Calculated properties

quartz-type GeO2, diffusion of interstitial Br, path: the lowest for long-range travel along one line, charge -1 by PBEsol (remark: a rival form or path lies close; not checked against measurements) => migration volume (positive if pressure raises the barrier) 9.3 Å³, slope of the migration barrier with tensile biaxial strain in the (001) plane -48 meV/%, slope of the migration barrier with tensile strain under uniaxial stress along [100] (minimum over orientations) -51 meV/%, slope of the migration barrier with tensile strain under uniaxial stress along [100] (maximum over orientations) 5 meV/%